the gas-phase reaction TaCl3 → TaCl2 + Cl | PBE0-D3(BJ) (remark: a ground state's spin is unsure) | Ta-Cl internuclear distance to the outgoing ligand in the undissociated reactant 2.247 Å | cumulative Wiberg-Mayer bond order of the leaving ligand to the remaining fragment 1.11 | relaxed force constant of the bond that breaks 217 N/m | atoms-in-molecules (AIM) charge on the leaving ligand in the reactant -0.58 e | electronic dissociation energy to unrelaxed fragments 479 kJ/mol
substitutional Ag at the Ti site 1.3 Å below the Al-terminated Al3Ti(110) surface, Ag shifts off the site during geometry optimization | rev-vdW-DF2 | vertical position of Ag above the clean surface's outermost atoms -0.08 Å | displacement Δr of Ag from its nominal lattice site 1.17 Å | distance between Ag and the closest Al atom 2.69 Å | Bader net atomic charge Q(Ag) -1.07 e | max. host atom displacement 0.21 Å
the gas-phase dissociative ionization e⁻ + CoCp(C2H4)2 → CoCp(C2H4) + C2H4⁺ + 2 e⁻ | r²SCAN-D4//ωB97X-D3(BJ) (remark: not checked against measurements; the double hybrid and the other functionals disagree) | thermochemical threshold at 0 K 11.23 eV
a shorted capacitor of tetragonal (P4mm) BaTiO3 (001) between Pd(001) electrodes, 17 cation planes thick, ending in BaO, fcc Pd strained to fit the film, abrupt single-domain model, planes counted from the interface that the polarization points away from | r²SCAN+rVV10 (remark: not checked against measurements) | local density of states at the Fermi energy in cation plane 1 0.018 per eV per cation | local density of states at the Fermi energy in cation plane 2 0.018 per eV per cation | local density of states at the Fermi energy in cation plane 3 0.00049 per eV per cation | local density of states at the Fermi energy in cation plane 4 0.0012 per eV per cation | local density of states at the Fermi energy in cation plane 5 1.4e-05 per eV per cation | local density of states at the Fermi energy in cation plane 6 8.3e-05 per eV per cation
an O vacancy in a stack of amorphous ZrO2 between TiN(001) electrodes with 5.2 more O per nm², 3.9 Å from the electrode's outer plane at interface 2, in the amorphous ZrO2, at a site bonded to 3 Zr, 8.6×10¹³ per cm² | HSE06 (remark: one site in one model; the defect moves or rebonds away from this site; includes another atom's leaving its site) | electrons donated by the defect to the electrode (Bader) 0.71 | shortest Zr···Zr distance across the vacancy site 3.46 Å
wurtzite OZn (P6_3mc, no. 186), Cu(Zn), charge 0, spin 1/2, about Cs symmetry, nucleus: O with 1 Cu at 1.89 Å and 3 Zn at 1.99 Å, 1.89 Å from the atom with the most spin | r²SCAN on HSE06 geometries (remark: its structure isn't quite that of the measured centre) | electric quadrupole interaction constant eQV_zz/h of O-17 -2.41 MHz | spin density integrated over the atom's Voronoi cell 0.136 electrons
phosphosilicate glass (PSG) with P:Si = 1:8 (Si32P4O74 model), one CO molecule, bottleneck of one cell, ring = 9 Si + 1 P + 10 O, d(bottleneck center–nearest atom) = 2.13 Å in the unperturbed host, guest–host d_min = 2.47 Å for C···O | PBE0-D3(BJ) on r²SCAN+rVV10 geometries (remark: not checked against measurements; the glass is a bond-switching model) | gas permeation barrier, taken as the maximum insertion energy along the easiest path through the glass with respect to the free gas 0.72 eV | migration energy E_m (deepest site to the peak of the lowest-barrier path across the glass) 0.96 eV
reaction Ru(C2H5)Cp(CO)2* → Ru(CH3CH)Cp(CO)2* + H* on Ru(0001) precovered with 10.1 H per nm², 1.59 nm² surface supercell | optB88-vdW//rev-vdW-DF2 (remark: the same calculation in rev-vdW-DF2 missed its lab check on clean surfaces' barriers; the search may have missed a lower arrangement of the layer; further bonds break past the saddle) | E_TS − E_IS, with the adsorbed reactant as initial state 0.49 eV | apparent activation barrier, referenced to the gas-phase reactant -1.89 eV | ΔΔE_TS (covered − clean, each vs. gas phase) 0.41 eV
Pt2Si (I4/mmm), 0.2 at.% excess Si | r²SCAN + dilute-defect thermodynamics (remark: this method missed its lab check on diffusion in compounds) | apparent activation energy for diffusion parallel to c by the Pt vacancy mechanism at 300 °C, formation and migration energies combined 2.07 eV | effective activation energy of Pt interstitial diffusion along the c axis at 300 °C (formation + migration) 4.79 eV
diamond-cubic Ge, O(Ge), net charge -2, off-centre O in the optimised geometry, akin to an interstitial with an adjacent vacancy, scattering by mobile carriers omitted | HSE06 (partly with r²SCAN force constants) + T-matrix and Boltzmann transport (remark: the same calculation in r2SCAN missed its lab check on dopants that give free carriers; rough, as its electronic state depends on the k-points; rough, as an atom is too loosely held to be harmonic; rough, as it relaxed to another structure than r2SCAN's; that move may be an artifact of one k-point) | k_L (300 K, defect conc. 1e17 cm⁻³) 66.2 W/mK | lattice component of the thermal conductivity at room temperature with 1 × 10¹⁸ defects per cm³ 63.7 W/mK | κ_lat(300 K) at a defect concentration of 1×10¹⁹ cm⁻³ 51.1 W/mK | lattice thermal conductivity at room temperature for a defect concentration of 1 × 10²⁰ cm⁻³ 25.3 W/mK
O3 adsorbed on GaN(0001) with NH2 on 3/4 of the top Ga atoms and NH3 on the remaining 1/4, coverage 0.95 per nm², reacted: split into O (on N) and O2 (unbound), 1 O-O bond opened | r²SCAN+rVV10 (remark: not checked against measurements; the slab has an unscreened polarization field; other products may be lower) | ΔE_ads, reactive, from the gas phase (exothermic < 0) -1.99 eV
CH3CHNCH3 adsorbed on Si-terminated MnP-type RhSi(011) (axes b < a < c) | r²SCAN+rVV10//rev-vdW-DF2 (remark: the same calculation in rev-vdW-DF2 missed its lab check) | surface binding energy of the adsorbate, E_b (negative if bound) -1.77 eV | formation energy E_f with respect to gaseous CH4, NH3 and H2 2.13 eV